Calculated properties

- Sn3GeO8 (I-42m), at 15 GPa: rigid-ion Morse (force field) volume per atom 10.3 Å³/atom
- Al4NP3 (P-43m): SevenNet-l3i5 (machine-learned potential) volume per atom 17.7 Å³/atom
- Ag2O4PdSi (I-4m2): AM05 volume per atom 11.7 Å³/atom
- AgLa2PbSb4 (P-4m2): DFT (LDA) volume per atom 27.2 Å³/atom